Te-site-doped 2H-MoTe2 (P63/mmc) with an atomic ratio Br/(Te + Br) of 1% (2.6×10²⁰ cm⁻³), bulk layered host, neutral dopants in periodic supercell geometry, lattice held at undoped r2SCAN+rVV10 values, site sym. m, w/o SOC
functional: TASK on r2SCAN+rVV10 geometries
remark: not checked against measurements; another form is close in energy, and other methods may prefer it
CBM weight on Br: 0.4 %
exchange splitting of the conduction band minimum (minority minus majority spin): 0.004 eV